DFT results

Crystal; Symmetry; Functional; Directionally averaged hole effective mass (harmonic mean) [m_0]
Ag2CdSiS2Se2; Fmm2, No. 42; TASK; 0.788